## amorphous Si8Se78Te14
r²SCAN results
remark: a learned potential made the glass
low-frequency dielectric constant: 11.239

## amorphous Si₃₆Ge₂₈Te₃₆
r²SCAN results
remark: a learned potential made the glass
low-frequency dielectric constant: 16.593